Task: estimate the DFT (PBEsol) result for Ge9Si (I-4m2, #119) (+3.6% shear strain between [001] and [100]).
Answer: mean nearest-neighbor separation 2.424 angstrom, shortest center-to-vertex distance in the Ge coordination polyhedron 2.397 angstrom and d_max from Ge to its first coordination shell 2.473 angstrom

Task: estimate the DFT (PBEsol) result for La2Sc2PbSi (I4mm) (on the lattice of La2Sc2GeSi).
Answer: mean nearest-neighbor separation 2.930 angstrom and mean Pb-site bond distance (CN = 9) 3.125 angstrom

Task: estimate the DFT (PBE) result for a 2D slab of ZrTaSe4 (+0.8% biaxial strain in its plane).
Answer: mean nearest-neighbor separation 2.637 angstrom, z_max − z_min of the atomic positions 3.259 angstrom, shortest center-to-vertex distance in the Ta coordination polyhedron 2.620 angstrom and d_max from Ta to its first coordination shell 2.633 angstrom

Q: What does DFT (PBE) give for a sheet of GaNbS4?
A: The mean nearest-neighbor separation is 2.473 angstrom, the z_max − z_min of the atomic positions is 3.150 angstrom, the unit-cell edge length a is 3.457 angstrom, the unit-cell parameter b is 5.755 angstrom and the mean Ga-site bond distance (CN = 6) is 2.535 angstrom.

Q: What does DFT (PBE) give for a 2D slab of GeZrBi2Br2?
A: The mean nearest-neighbor separation is 2.840 angstrom, the z_max − z_min of the atomic positions is 3.894 angstrom, the unit-cell edge length a is 3.421 angstrom, the unit-cell parameter b is 7.580 angstrom and the mean Ge-site bond distance (CN = 8) is 3.088 angstrom.

Q: What does DFT (PBEsol) give for TaVO5 (I4mm, #107) (on the lattice of TaNbO5)?
A: The mean nearest-neighbor separation is 1.865 angstrom and the mean V-site bond distance (CN = 5) is 1.856 angstrom.

Q: What does DFT (PBEsol) give for RuSe2 (ruthenium diselenide) (Pnnm, #58) (-2.4% uniaxial strain along [010], other dimensions held)?
A: The mean nearest-neighbor separation is 2.404 angstrom, the shortest center-to-vertex distance in the Ru coordination polyhedron is 2.404 angstrom and the d_max from Ru to its first coordination shell is 2.444 angstrom.

Q: What does DFT (PBEsol) give for Ag3Cu3Sn2 (Pmm2, #25) (+2% biaxial strain in the (001) plane, other dimensions held)?
A: The mean nearest-neighbor separation is 2.748 angstrom, the shortest center-to-vertex distance in the Ag coordination polyhedron is 2.741 angstrom and the d_max from Ag to its first coordination shell is 3.074 angstrom.

Task: estimate the DFT (PBE) result for stannite-type copper zinc tin selenide (+1.5% biaxial strain in the (100) plane, other dimensions held).
Answer: mean nearest-neighbor separation 2.489 angstrom, shortest center-to-vertex distance in the Zn coordination polyhedron 2.533 angstrom and d_max from Zn to its first coordination shell 2.533 angstrom

Task: estimate the DFT (PBEsol) result for VNbO4 (Cmmm, #65) (-3.6% uniaxial strain along [100], other dimensions held).
Answer: mean nearest-neighbor separation 1.940 angstrom, shortest center-to-vertex distance in the V coordination polyhedron 1.919 angstrom and d_max from V to its first coordination shell 1.972 angstrom

Q: What does DFT (PBE) give for In3AlSb3As (Pmmm) (+1.6% uniaxial strain along [100], other dimensions held)?
A: The mean nearest-neighbor separation is 2.885 angstrom, the shortest center-to-vertex distance in the Al coordination polyhedron is 2.862 angstrom and the d_max from Al to its first coordination shell is 2.941 angstrom.

Task: estimate the PBE+D3(BJ) result for TiPI (P3m1, #156) (on the lattice of ZrPI).
Answer: mean nearest-neighbor separation 2.607 angstrom and mean Ti-site bond distance (CN = 3) 2.447 angstrom

Q: What does DFT (PBE) give for Cs3NbAl2C3 (P-62m, #189) (+6.75% shear strain between [1-100] and [11-20])?
A: The mean nearest-neighbor separation is 2.503 angstrom, the shortest center-to-vertex distance in the C coordination polyhedron is 2.013 angstrom and the d_max from C to its first coordination shell is 2.134 angstrom.

Task: estimate the DFT (LDA) result for Mn3Pt (P6_3/mmc, #194) (+4.5% uniaxial strain along [1-100], other dimensions held).
Answer: mean nearest-neighbor separation 2.395 angstrom, shortest center-to-vertex distance in the Mn coordination polyhedron 2.334 angstrom and d_max from Mn to its first coordination shell 2.945 angstrom

Q: What does DFT (r2SCAN) give for KBiGe2O6 (I-42m, #121) (on the lattice of KBiHf2O6)?
A: The mean nearest-neighbor separation is 2.180 angstrom and the mean Ge-site bond distance (CN = 6) is 2.062 angstrom.

Q: What does DFT (PBEsol) give for V3Zn (Pmm2, #25) (remark: doubtful)?
A: The mean nearest-neighbor separation is 2.378 angstrom.

Q: What does DFT (PBE) give for TiMoCoAl5 (P4/mmm, #123) (+1.5% uniaxial strain along [100], other dimensions held)?
A: The mean nearest-neighbor separation is 2.668 angstrom, the shortest center-to-vertex distance in the Mo coordination polyhedron is 2.668 angstrom and the d_max from Mo to its first coordination shell is 2.881 angstrom.

Task: estimate the DFT (PBEsol) result for Ba2ZrTiO6 (I4/mmm, #139) (on the lattice of Pb2ZrTiO6).
Answer: mean nearest-neighbor separation 2.149 angstrom and mean Ba-site bond distance (CN = 8) 2.860 angstrom

Task: estimate the DFT (PBEsol) result for Sr2PbSnO6 (P4/mmm) (on the lattice of Ba2PbSnO6).
Answer: mean nearest-neighbor separation 2.256 angstrom and mean Sr-site bond distance (CN = 12) 2.980 angstrom

Task: estimate the DFT (PBEsol) result for Cd3SeTe2 (I-4m2) (-3.6% uniaxial strain along [100], other dimensions held).
Answer: mean nearest-neighbor separation 2.699 angstrom, shortest center-to-vertex distance in the Cd coordination polyhedron 2.631 angstrom and d_max from Cd to its first coordination shell 2.767 angstrom

Task: estimate the DFT (PBE) result for LaInSb (I41md) (on the lattice of LaInBi).
Answer: mean nearest-neighbor separation 3.120 angstrom and mean Sb-site bond distance (CN = 7) 3.220 angstrom

Q: What does DFT (PBEsol) give for AgTaO3 (Pm-3m) (-3% biaxial strain in the (001) plane, other dimensions held)?
A: The mean nearest-neighbor separation is 2.089 angstrom, the shortest center-to-vertex distance in the Ag coordination polyhedron is 2.713 angstrom and the d_max from Ag to its first coordination shell is 2.755 angstrom.

Task: estimate the DFT (PBE) result for Hg2Zn2S3Te (P3m1, #156) (+4.5% shear strain between [1-100] and [0001]).
Answer: mean nearest-neighbor separation 2.497 angstrom, shortest center-to-vertex distance in the Zn coordination polyhedron 2.367 angstrom and d_max from Zn to its first coordination shell 2.681 angstrom

Q: What does DFT (PBE) give for AuScAg2 (Fm-3m, #225) (on the lattice of AuScZn2)?
A: The mean nearest-neighbor separation is 2.785 angstrom and the mean Ag-site bond distance (CN = 8) is 2.785 angstrom.